{"compound": "Rb4TeSe", "space_group": "P4/mmm", "method": "SevenNet-0 (machine-learned potential)", "bulk modulus [GPa]": 12}